Simulation summary

Task: estimate the r²SCAN+rVV10 result for the reaction HfCpCl3 → Hf(C5H5)Cl2* + Cl* (HfCpCl3 = trichloro(cyclopentadienyl)hafnium) on bare Ru(0001) surface (1.01 nm² surface unit cell).
Answer: q_Bader of the reacting Ru atom at the transition state -0.12 e, q_Bader of the reacting Hf atom at the transition state 1.99 e and q_Bader of the reacting Cl atom at the transition state -0.54 e